Calculations on a surface Hf atom (bonded to 6 O, and to N of the adsorbate; 0.8 Å below the adsorbate-free surface's top heavy atom) beside intact adsorbed SiMe2(NMe2)2 on bare monoclinic HfO2(-111) (coverage 0.76 per nm²) with PBEsol ΔSCF on r2SCAN+rVV10 geometries (remark: its lab check passed, but had no case like this; at best metastable, as a reacted form is lower; less sure for a transition metal in a compound) yield a XPS chemical shift of Hf 4f7/2 from the substrate component of -0.12 eV.